Calculated properties

Q: What does r2SCAN meta-GGA give for Zr_{Hf} in Hf6CN in P-31c, No. 163 (1 out of 24)?
A: The electronic DOS in a window of about ±0.4 eV centered on the Fermi energy is 0.674 states/eV per atom.

Q: What does r2SCAN meta-GGA give for the (110) surface plane of BeZnTe2 in I-42d, No. 122 (6.2 Å thick layer)?
A: The theoretical band gap Eg is 1.85 eV.

Q: What does DFT (PBEsol) give for P substituting for Ge (site 4 of 7) in SnGe5 in Pmm2 (1 in 20)?
A: The electronic DOS in a window of about ±0.4 eV centered on the Fermi energy is 0.173 states/eV per atom.

Task: estimate the rMS-RPBEl result for CaCu2O3 in Pmmn.
Answer: electronic DOS in a window of about ±0.4 eV centered on the Fermi energy 0.275 states/eV per atom

Q: What does HISS give for Si_{As} in a sheet of MnAsS4 (1 out of 6)?
A: The vacuum work function is 5.81 eV.

Task: estimate the r2SCAN meta-GGA result for Sb substituting for Mg in MgCu2O3 in Pmmn (1 in 8) (remark: doubtful: two programs disagree under PBEsol).
Answer: ΔE_sub 3.85 eV

Q: What does HSE06 hybrid DFT give for the (10-10) surface plane of Mn2AlO6 in P-31m, No. 162 (8.1 Å thick layer)?
A: The largest local magnetic moment (spin contribution) is 2.639 μ_B.

Task: estimate the rev-vdW-DF2 result for Al substituting for Cu in Ca2CuO3 in Immm (1 in 5).
Answer: electronic DOS in a window of about ±0.4 eV centered on the Fermi energy 0.153 states/eV per atom

Task: estimate the PBEsol+DMFT result for MnCoPtZn in F-43m.
Answer: largest screened d-shell local moment in the paramagnetic phase 3.659 μ_B and maximum equal-time d-shell moment 3.796 μ_B

Q: What does MS-PBEl give for WIr2Al in P4/mmm, No. 123?
A: The theoretical band gap Eg is 0.00 eV.

Task: estimate the DFT (PBEsol) result for the (11-20) surface plane of Mg2Pd4AuBi in R-3m, No. 166 (6.8 Å thick layer).
Answer: vacuum work function 4.52 eV

Task: estimate the N12 result for the (010) surface plane of V5Ru6Si in Cmmm, No. 65 (12.7 Å thick layer) (remark: doubtful: it includes the strain energy of another functional's geometry).
Answer: surface energy σ 2.80 J/m^2

Task: estimate the DSH result for NaAg3Al2B2S8 in C2, No. 5.
Answer: theoretical band gap Eg 3.87 eV

Q: What does DFT (PBEsol) give for the (010) surface plane of ordered NaCl0.8Br0.2 in C2/m, No. 12 (8.0 Å thick layer)?
A: The surface energy σ is 0.33 J/m^2.

Task: estimate the PBEsol+SOC result for a slab cut parallel to the (001) plane of Rh3Ni4 (approx. thickness: 12 Å, orientation: {100} (parent cubic basis)).
Answer: electronic DOS in a window of about ±0.2 eV centered on the Fermi energy 1.842 states/eV per atom, largest local magnetic moment (spin contribution) 0.696 μ_B and maximum on-site orbital magnetic moment (absolute value) 0.057 μ_B

Task: estimate the HSE06 hybrid DFT result for the (10-10) surface plane of RuB (ruthenium monoboride) in P6_3/mmc, No. 194 (9.8 Å thick layer) (remark: doubtful: it includes the strain energy of another functional's geometry).
Answer: surface energy σ 2.36 J/m^2

Task: estimate the r²SCAN+SOC result for V_{Y}^0 (site 2 of 2) in MgY3Pd2CuAl2 in Amm2, No. 38 (supercell size: 36 atoms, reference: pure elements) (remark: doubtful: it includes the strain energy of another functional's geometry).
Answer: formation enthalpy 3.21 eV

Q: What does SevenNet-0 (machine-learned potential) give for Pt3RhNi2Al6 in I4mm, No. 107 (remark: doubtful: the cell and its end members may not have kept one structure)?
A: The formation energy referenced to the P4/mmm phases of Rh2NiAl3 and Pt2NiAl3 is -8.594 meV atom⁻¹.

Task: estimate the r2SCAN meta-GGA result for the (010) surface plane of CuHgSI in Pna2_1, No. 33 (8.3 Å thick layer) (remark: doubtful: the cell's symmetry or starting geometry may have kept it from a lower structure).
Answer: surface energy σ 0.26 J/m^2

Q: What does r2SCAN meta-GGA give for Se_{S}^0 (site 2 of 5) in a sheet of Hf2TiS5Se (27-atom supercell)?
A: The theoretical widest band gap in the vicinity of the Fermi level is 0.754 eV and the theoretical energy gap between occupied and unoccupied states is 0.754 eV.

Q: What does BLYP give for a (100) film of ZrAu2 (about 7 Å thick, with Cu for the outermost Au)?
A: The total magnetic moment per atom is 0.00 Bohr magnetons per atom.

Q: What does PET-OMat-S (machine-learned potential) give for Bi_{Sn} in Pb5Sn2Se7 in P-1, No. 2 (1 out of 4)?
A: The ΔE_sub is 0.40 eV.

Q: What does r2SCAN meta-GGA give for the (100) surface plane of K2NaI3 in Immm, No. 71 (4.8 Å thick layer)?
A: The surface energy σ is 0.17 J/m^2.

Task: estimate the r²SCAN+SOC result for Se_{As} (site 1 of 2) in In8N3As5 in I-4m2, No. 119 (1 out of 10) (remark: doubtful: it includes the strain energy of another functional's geometry).
Answer: ΔE_sub -0.94 eV